Within GGA-PBE, Ni3As2SnP5 (P21/m) is found to have a net spin moment of 0.00 μB/atom.

Within HISS, TiCoNiAl (F-43m, cubic) (remark: doubtful) is found to have a net spin moment of 0.50 μB/atom.

Co3RuAg6Cu6 (Pm, monoclinic) (under uniaxial strain of -0.5% in the [100] direction) was studied in GGA-PBEsol, where its net spin moment equals 0.33 μB/atom.

TaCo4Au (F-43m, cubic) (ferromagnetic order) was studied in WC (remark: doubtful), where its net spin moment equals 0.47 μB/atom.

Within mBEEF, Sr2Rh4NiSb3 (P-4m2, tetragonal) is found to have a net spin moment of 0.11 μB/atom.

Within r²SCAN, Li2MnCl4 (I-4, tetragonal) (UUD spin structure) is found to have a net spin moment of 0.24 μB/atom.

RuGaCl6 (R-3, rhombohedral) was studied in r2SCAN+D3(BJ), where its net spin moment equals 0.12 μB/atom.

Fe4Co6MnPd5 (P-1, triclinic) was studied in r²SCAN, where its net spin moment equals 1.76 μB/atom.

RuNi3 (Pm-3m, cubic) (cell parameters taken from RuPd3) was studied in rSCAN, where its net spin moment equals 1.28 μB/atom.

Fe3Al (Fm-3m, cubic) (+1.5% uniaxial deformation along [110], cell otherwise fixed) was studied in PBEsol+SOC, where its net spin moment equals 1.47 μB/atom. Measurements on unstrained Fe3Al (Fm-3m) find a saturation moment per atom of 1.3 μB.

Fe3Cu (Fm-3m) was studied in r²SCAN, where its net spin moment equals 1.99 μB/atom.

RuCo5Cu2 (Immm, orthorhombic) was studied in LDA, where its net spin moment equals 0.97 μB/atom.

FeAl5 (P-62m, hexagonal) (magnetic moments reversed on every other (10-11) plane) was studied in r²SCAN, where its net spin moment equals 0.00 μB/atom.

Fe3Ni5 (R-3m) (+1.6% biaxial strain in the (0001) plane, other dimensions held) was studied in GGA-PBEsol, where its net spin moment equals 1.35 μB/atom.

SrNi3O4 (Pm-3n) (on the lattice of CaNi3O4) was studied in HSE03, where its net spin moment equals 0.00 μB/atom.

Within HSE, UPt5Al2 (I4/mmm, tetragonal) is found to have a net spin moment of 0.26 μB/atom.